First-principles data

When the reaction Ru(Me-amd)* + O* → Ru(CH3NC(CH3)NCH2)* + OH* on Ru(10-11) (Me-amd: N,N'-dimethylacetamidinate) is calculated with rev-vdW-DF2, the C-H bond length in the transition state (breaking bond) is 1.44 angstrom, the dTS(H-O), forming bond is 1.16 angstrom, the transition-state imaginary-mode wavenumber with immobile slab atoms, sign dropped is 1131 cm⁻¹, the transition-state net Bader charge of the adsorbate is -1.04 e and the zero-point energy correction to the forward activation energy is -0.13 eV.